Simulation summary

* Al2O (I41/amd): DFT (PBEsol) near-Fermi-level density of states (DOS, window half-width ≈ 0.2 eV) 0.039 states/eV per atom
* CdI2-type HfTe2: r2SCAN+rVV10 near-Fermi-level density of states (DOS, window half-width ≈ 0.2 eV) 0.166 states/eV per atom, ⟨vF⟩ 3.702 10⁵ m/s
* Ir3Si (I4/mcm, No. 140), +1.5% biaxial strain in the (001) plane: r2SCAN meta-GGA theoretical E_gap 0.00 eV
* VMo3S7Te (Pm, No. 6): optPBE-vdW heat of formation -0.90 eV atom⁻¹
* Hg2Cd2SSe3 (R3m, No. 160): r2SCAN meta-GGA V/N 28.4 Å3/atom
* Pd6Pt2Fe (C2/m, No. 12): MACE-MPA-0 (machine-learned potential) VRH shear modulus G 63.30 GPa, Hill-averaged Young's modulus 170.4 GPa, isotropic Poisson ratio (VRH) 0.346, longitudinal wave speed cL in a polycrystal 4.508 km s⁻¹, aggregate shear-wave velocity VS 2.187 km s⁻¹, Debye temperature from elastic constants 295.9 K
* Co3Cr (I4/mmm, No. 139), +1% biaxial strain in the (001) plane: MVS (remark: doubtful) near-Fermi-level density of states (DOS, window half-width ≈ 0.2 eV) 1.032 states/eV per atom, ⟨vF⟩ 3.128 10⁵ m/s, spin polarisation in the vicinity of the Fermi level -66.02 %, maximum atom-resolved spin moment 2.708 Bohr magnetons
* ZrTaNb (P3m1): HSE12s theoretical E_gap 0.00 eV